DFT results

mBJ predicts that NaNCO in R3m, No. 160 (-1.5% biaxial strain in the (0001) plane) has an electron effective mass m* of 0.70 mₑ. WC gives w-boron nitride in P63mc, No. 186 (+1.5% shear strain between [11-20] and [0001]) an electron effective mass m* of 0.41 mₑ.